Simulation summary

non-crystalline La₄₀O₆₀, interstitial platinum atom (Ptᵢ), mean over sites by DFT-r2SCAN (remark: the same calculation in HSE06 failed its lab check; a learned potential made the glass) -> (2+/0) defect level above the top of the valence band 1.41 eV